1. Sc$_5$RbTe$_8$ (No. 12), Va$_\text{Te}^{×}$ defect (site 2 of 4), supercell size: 28 atoms: SCAN (remark: doubtful: the moment doesn't fit the electron count, so bands are partly filled on this k-mesh) calculated largest E$_g$ near the Fermi energy 0.538 eV, calculated occupied-unoccupied gap 0.000 eV
2. Sb$_2$SeTe$_2$ (No. 10), sheet, 1L nanosheet: HSE12 conduction band minimum below the vacuum level 4.40 eV
3. In$_4$N$_2$PAs (No. 156), N$_\text{P}^{×}$ defect, supercell size: 32 atoms: r2SCAN mean density of states in a window of roughly ±0.4 eV centred on E$_F$ 0.093 states/eV per atom
4. Ag$_2$Pr$_2$O$_5$ (No. 12): SevenNet-0 (machine-learned potential) bulk modulus 80 GPa
5. SnGeSi$_8$ (No. 1): r2SCAN calculated largest E$_g$ near the Fermi energy 0.492 eV, calculated occupied-unoccupied gap 0.492 eV
6. Bi2S2Se, neutral Bi-on-S antisite in a sheet, 35-atom cell: LDA (remark: doubtful) workfunction 6.09 eV
7. Cu$_4$NiIr (101) surface (No. 123), slab thickness = 10.1 Å: HSE03 workfunction 4.59 eV
8. SnAl$_3$Ga$_2$Ba$_5$ (No. 187), Cd$_\text{Ga}$ defect, 12.5% Cd substitution: r2SCAN cell length a 6.036 angstrom, c-axis lattice parameter 11.15 angstrom, mean dopant–neighbour distance over the 3 closest atoms 2.786 angstrom, volumetric strain based on volume per atom 1.200 %